SrSO4 (space group P21/c) | DFT (r2SCAN) | electron effective mass m* 0.49 m_e
AcBiOSe<sub>2</sub> (space group P4/nmm) | r2SCAN+rVV10 | electron effective mass m* 0.18 m_e
C<sub>5</sub>H<sub>9</sub>NOS (space group P2<sub>1</sub>/c) | r2SCAN+rVV10 | electron effective mass m* 3.30 m_e
Sr2Cu2TeSeF2 (space group P4mm) | DFT (r2SCAN) | electron effective mass m* 0.34 m_e
Li3AgH4 (space group Pmn21) | DFT (r2SCAN) | electron effective mass m* 0.46 m_e
InLiO<sub>4</sub>Pt (space group Imma) | DFT (r2SCAN) | electron effective mass m* 0.66 m_e
CsMnS<sub>2</sub> (space group C2/c) | r2SCAN+rVV10 | electron effective mass m* 1.20 m_e
AgF<sub>4</sub>KMg (space group I4mm) | DFT (r2SCAN) | electron effective mass m* 0.64 m_e
AlCa<sub>2</sub>FO<sub>3</sub> (space group P4/nmm) | DFT (r2SCAN) | electron effective mass m* 0.72 m_e
AsCaSbSrZn (space group Cmc2<sub>1</sub>) | r2SCAN+rVV10 | electron effective mass m* 0.19 m_e
CsRb2K2P4 (space group C2/m) | r2SCAN+rVV10 | electron effective mass m* 0.89 m_e
Ba<sub>2</sub>BiGdO<sub>6</sub> (space group C2/m) | DFT (r2SCAN) | electron effective mass m* 0.50 m_e
calcium hafnate (CaHfO<sub>3</sub>) (space group R-3c) | DFT (r2SCAN) | electron effective mass m* 0.72 m_e
C<sub>35</sub>H<sub>30</sub>BrFN<sub>4</sub>O<sub>4</sub> (space group P1) | r2SCAN+rVV10 | electron effective mass m* 6.10 m_e
MnO<sub>4</sub>Sn (space group Cmmm) | r2SCAN+U | electron effective mass m* 0.55 m_e
Rb2Sb2OF10 (space group P21/c) | DFT (r2SCAN) | electron effective mass m* 0.87 m_e
LaPSe<sub>4</sub> (space group P2<sub>1</sub>/m) | r2SCAN+rVV10 | electron effective mass m* 0.82 m_e
Br<sub>8</sub>Ga<sub>2</sub>KTl (space group R-3) | r2SCAN+rVV10 | electron effective mass m* 0.70 m_e
BaCuTe2O7 (space group Ama2) | DFT (r2SCAN) | electron effective mass m* 2.20 m_e
Br<sub>4</sub>MgNaRb (space group P2<sub>1</sub>/m) | r2SCAN+rVV10 | electron effective mass m* 0.36 m_e
LaSmCr2O8 (space group I-4m2) | r2SCAN+U | electron effective mass m* 4.10 m_e
Cu(NO3)2 (space group P-1) | r2SCAN+rVV10 | electron effective mass m* 9.00 m_e
CaMg<sub>14</sub>O<sub>16</sub>Zn (space group P4/mmm) | DFT (r2SCAN) | electron effective mass m* 0.38 m_e
AcOS<sub>2</sub>Sb (space group P4/nmm) | r2SCAN+rVV10 | electron effective mass m* 0.18 m_e
Mg(VO)2(PO4)2 (space group C2/m) | r2SCAN+U | electron effective mass m* 9.40 m_e
As<sub>2</sub>FeO<sub>6</sub> (space group C2/m) | r2SCAN+U | electron effective mass m* 0.37 m_e
barium thiosilicate (Ba<sub>2</sub>SiS<sub>4</sub>) (space group P2<sub>1</sub>/c) | r2SCAN+rVV10 | electron effective mass m* 2.20 m_e
As<sub>3</sub>Mn<sub>3</sub>Na<sub>3</sub>O<sub>15</sub>Sm (space group P6<sub>3</sub>/m) | r2SCAN+U | electron effective mass m* 2.80 m_e
GaLaO<sub>2</sub>S (space group P4mm) | DFT (r2SCAN) | electron effective mass m* 0.25 m_e
C<sub>24</sub>H<sub>22</sub>N<sub>8</sub>O<sub>8</sub>Zn (space group P-1) | r2SCAN+rVV10 | electron effective mass m* 6.40 m_e
TlHgUCl6 (space group P-31c) | r2SCAN+rVV10 | electron effective mass m* 38.00 m_e
C<sub>15</sub>H<sub>9</sub>BrMnN<sub>3</sub>O<sub>3</sub> (space group P-1) | r2SCAN+rVV10 | electron effective mass m* 7.30 m_e